Calculated properties

BiInNi2O6 in R3, neutral In vacancy, 40-atom cell by PBEsol → average DOS within approximately ±0.4 eV of the Fermi level 0.490 states/eV per atom, electron spin polarization in an energy window around EF 0.64 %, net spin magnetic moment per cell 2.061 μB, maximum spin magnetic moment on a single atom 0.260 μB
TiAu4Zn3 in P4/mmm, no. 123 by r2SCAN → average DOS within approximately ±0.4 eV of the Fermi level 0.474 states/eV per atom
Ge5Si9C2 in Pmm2, no. 25, arsenic dopant on a germanium site (next to 1 C), 1 in 20 by BEEF-vdW → average DOS within approximately ±0.4 eV of the Fermi level 0.095 states/eV per atom
Pt2Si3 in P63/mmc, no. 194, rhodium dopant on a platinum site, 6.25% Rh by PBEsol → average DOS within approximately ±0.4 eV of the Fermi level 0.294 states/eV per atom